Calculated properties

Within HSE06 + Boltzmann transport with a constant relaxation time, tetragonal CuZr2 (at the r2SCAN equilibrium geometry) (remark: the same calculation in r2SCAN missed its lab check on Hall coefficients for a constant mean free path; the lattice has imaginary phonons at 295 K in one or more functionals; the mean Hall coefficient's sign depends on the scattering that is assumed) is found to have a weak-field ordinary Hall coefficient at 295 K with the magnetic field along the a axis of 1.92 ×10⁻¹⁰ m³/C, a low-field ordinary Hall coefficient RH at 295 K for B ∥ c of -1.28 ×10⁻¹⁰ m³/C and a directionally averaged low-field Hall coefficient R0 at T = 295 K of 0.852 ×10⁻¹⁰ m³/C.
YZn5 intermetallic in #191 (at the r2SCAN equilibrium geometry) was studied in LAK + Boltzmann transport with a constant relaxation time (remark: the same calculation in r2SCAN missed its lab check on Hall coefficients for a constant mean free path), where its weak-field ordinary Hall coefficient at 295 K with the magnetic field along the a axis equals 2.00 ×10⁻¹⁰ m³/C, its low-field ordinary Hall coefficient RH at 295 K for B ∥ c equals 3.22 ×10⁻¹⁰ m³/C and its directionally averaged low-field Hall coefficient R0 at T = 295 K equals 2.40 ×10⁻¹⁰ m³/C.
1T'-TaTe2 in #12 (relaxed using the r2SCAN functional, b the shortest axis and a the longest) was studied in LAK + Boltzmann transport with a constant relaxation time (remark: the same calculation in r2SCAN missed its lab check on Hall coefficients for a constant mean free path; without dispersion, so weakly bound layers or chains may lie too far apart; so anisotropic that a polycrystal's value can lie far from the mean), where its directionally averaged low-field Hall coefficient R0 at T = 295 K equals -2.70 ×10⁻¹⁰ m³/C.
Within HSE06 + Boltzmann transport with a constant relaxation time, PtSn4-type Sn4Ir (at the r2SCAN equilibrium geometry, lattice constants ordered c < a < b) (remark: the same calculation in r2SCAN missed its lab check on Hall coefficients for a constant mean free path) is found to have a weak-field ordinary Hall coefficient at 295 K with the magnetic field along the a axis of 2.74 ×10⁻¹⁰ m³/C, a low-field ordinary Hall constant at 295 K for a field applied along the b direction (positive if hole-like) of 5.97 ×10⁻¹⁰ m³/C, a low-field ordinary Hall coefficient RH at 295 K for B ∥ c of 4.76 ×10⁻¹⁰ m³/C and a directionally averaged low-field Hall coefficient R0 at T = 295 K of 4.49 ×10⁻¹⁰ m³/C.
L21 AlScCu2 (at the r2SCAN equilibrium geometry) was studied in PBEsol + Boltzmann transport with a constant mean free path (remark: the same calculation in r2SCAN missed its lab check), where its low-field Hall coefficient R0 at T = 295 K equals 2.65 ×10⁻¹⁰ m³/C.
Within PBEsol + Boltzmann transport with a constant mean free path, LuNi2Si2 in I4/mmm (r2SCAN structure) (remark: the same calculation in r2SCAN missed its lab check) is found to have a weak-field ordinary Hall coefficient at 295 K with the magnetic field along the a axis of 0.550 ×10⁻¹⁰ m³/C, a low-field ordinary Hall coefficient RH at 295 K for B ∥ c of -0.615 ×10⁻¹⁰ m³/C and a directionally averaged low-field Hall coefficient R0 at T = 295 K of 0.162 ×10⁻¹⁰ m³/C.
Ti2AlN (titanium aluminum nitride) in #194 was studied in r²SCAN + Boltzmann transport with electron-phonon scattering (remark: this method missed its lab check on Hall coefficients for a constant mean free path), where its weak-field ordinary Hall coefficient at 295 K with the magnetic field along the a axis equals -2.15 ×10⁻¹⁰ m³/C, its low-field ordinary Hall coefficient RH at 295 K for B ∥ c equals -1.68 ×10⁻¹⁰ m³/C, its directionally averaged low-field Hall coefficient R0 at T = 295 K equals -2.00 ×10⁻¹⁰ m³/C and its lattice-scattering-limited Hall mobility at 295 K based on averages over directions equals 11 cm²/Vs.
Within r²SCAN + Boltzmann transport with a constant relaxation time, MoNiP8 (molybdenum nickel phosphide) in #163 (at the r2SCAN equilibrium geometry) (remark: this method missed its lab check on Hall coefficients for a constant mean free path; the mean Hall coefficient's sign depends on the scattering that is assumed) is found to have a weak-field ordinary Hall coefficient at 295 K with the magnetic field along the a axis of -26.0 ×10⁻¹⁰ m³/C, a low-field ordinary Hall coefficient RH at 295 K for B ∥ c of -34.7 ×10⁻¹⁰ m³/C and a directionally averaged low-field Hall coefficient R0 at T = 295 K of -28.9 ×10⁻¹⁰ m³/C.